Computed values

| Crystal | Symmetry | Case | Functional | ΔE_sub [eV] |
|---|---|---|---|---|
| V3Ir5 | Amm2 | Ag atom occupying an Ir lattice site (site 2 of 3), 1 of 20 replaced | r²SCAN | 2.0 |